MgZnTe2 (space group P3m1)
functional: vdW-DF
remark: doubtful: it includes the strain energy of another functional's geometry
ΔEf: -0.65 eV per atom